Calculated properties

Formula	Space group	Case	Theory	Theoretical minimum direct band gap [eV]
CuHg(SeO3)2	P21/c	on the r2SCAN structure	CAM-B3LYP	7.03